Simulation summary

When a (11-20)-oriented surface of rhombohedral ordered Ga₀.₅Al₀.₅Sb (R3m, No. 160) is calculated with r2SCAN, the surface energy σ is 0.61 J/m^2.
When the (100) surface of Ga3AlP4 (P-43m) is calculated with r2SCAN+rVV10, the surface energy σ is 1.38 J/m^2.